Calculated properties

Task: estimate the r²SCAN result for Ni16Y6Si7 in Fm-3m.
Answer: volume per atom 13.8 Å³/atom